Crystal	Symmetry	Method	Result
tetragonal La2OScZr	P4/mmm, #123	r2SCAN meta-GGA	EFG Vzz (La) -12.6 ×10²¹ V/m²; asymmetry parameter of the electric field gradient at La 0.70; modulus of the lanthanum nuclear quadrupole coupling e²Qq/h 62.6 MHz; highest NQR transition frequency for La 12.7 MHz; EFG Vzz (Sc) -8.24 ×10²¹ V/m²; asymmetry parameter of the electric field gradient at Sc 0.00
cubic LuPd3	Pm-3m, #221	r2SCAN meta-GGA	EFG Vzz (Lu) 0.00 ×10²¹ V/m²; EFG Vzz (Pd) -9.03 ×10²¹ V/m²; asymmetry parameter of the electric field gradient at Pd 0.00; modulus of the palladium nuclear quadrupole coupling e²Qq/h 144 MHz; highest NQR transition frequency for Pd 43.3 MHz